Computed values

According to vdW-DF2, N2H4 on unpassivated, bare Ru(0001) (molecularly adsorbed at 0.99 per nm²) has a shortest adsorbate–surface N–Ru distance of 2.30 Å.